First-principles data

TiTaW4 [F-43m] / LAK (remark: doubtful: it includes the strain energy of another functional's geometry) / formation energy per atom 0.03 eV atom⁻¹
SrLaVO4 [Cmmm, no. 65] / MACE-MPA-0 (machine-learned potential) / maximum zone-centre vibrational frequency of the computational cell 687.6 cm⁻¹ / ΔE vs. I4mm order 13.86 meV/atom
post-aragonite strontium carbonate [Pmmn, no. 59] / HSE06 / calculated direct gap E_g,dir 6.719 eV
ZrNbCN [Pmma, no. 51] / PBEsol / DOS within ~0.2 eV of E_F 0.237 states/eV per atom
AgBr3 [R-3m, no. 166] / GFN1-xTB (tight binding) / volume per atom 31.5 Å³/atom
Ta3VC4 [Pm-3m, no. 221], +1.6% uniaxial strain along [001] / r2SCAN / ρ_calc 12.31 g/cm³ / average nearest-neighbor distance 2.198 angstrom / minimum first-shell distance around V 2.198 angstrom / longest V–X distance (X = first-shell neighbor) 2.240 angstrom / mean ε_trans -0.332 %
lacunar spinel Nb4GaS8, at 8 GPa / TM / DOS within ~0.4 eV of E_F 0.458 states/eV per atom
Ti2CrIr2NiAl2 [P-4m2] / PET-OMat-S (machine-learned potential) / volume per atom 13.8 Å³/atom